Simulation summary

Ti$_5$Ga$_2$(012) surface (Imma, no. 74) by PBEsol -> surface energy 2.10 J/m²
HgSi2O4 (F-43m), (211) surface by r2SCAN (remark: may be polar) -> surface energy 1.31 J/m²
Cs$_6$Cu$_{12}$ScTi$_2$Mo$_2$ReTe$_8$Se$_{12}$S$_4$(001) surface (Pm, no. 6) by r2SCAN (remark: may be polar) -> surface energy 0.19 J/m²
Ba$_5$Ge$_3$(001) surface (P4/ncc, no. 130) by PBEsol -> surface energy 0.53 J/m²
Ba$_3$Al$_{12}$S$_{20}$(110) surface (Pm, no. 6) by r2SCAN -> surface energy 0.53 J/m²
AuCrS₂(011̄2) slab (R3̄m) by r²SCAN+rVV10 -> surface energy 0.75 J/m²
Y4C7 (P21/c), (10-2) surface by r²SCAN+rVV10 -> surface energy 1.11 J/m²
TiW$_2$O$_6$(021) surface (P2$_1$/c, no. 14) by r2SCAN -> surface energy 1.29 J/m²
Zr$_2$TiVN$_4$(01-15) surface (R-3m, no. 166) by r2SCAN -> surface energy 1.88 J/m²
Ti$_2$Pt$_2$AlSb(103) surface (P-4m2, no. 115) by r2SCAN (remark: may be polar) -> surface energy 1.80 J/m²
Ga$_3$BO$_6$(121) surface (Pnma, no. 62) by r²SCAN+rVV10 -> surface energy 1.57 J/m²
CdGa15As15Po (Cm), (010) surface by r2SCAN -> surface energy 0.54 J/m²